Calculations on Zn6S3Se2Te (space group P3m1) (+0.75% biaxial strain in the (0001) plane) with HSE06 yield a lowest zone-centre optic mode frequency (negative when imaginary) of 32.98 cm-1.
With PBEsol, we obtain for HfO2 (space group P42/nmc) (-1% uniaxial strain along [110]) a computed band gap of 4.55 eV. Experiment gives HfO2 (phase not stated) a band gap of 6.0 eV (gate oxide).
With r2SCAN+D3(BJ)-ATM, we obtain for KAgBr2 (space group P4/nmm) a formation energy per atom of -1.29 eV per atom.
Calculations on Hf2Zr2S5Te3 (space group Pm) with LDA yield a D(E) averaged from about 0.4 eV below to about 0.4 eV above EF of 0.208 states/eV per atom.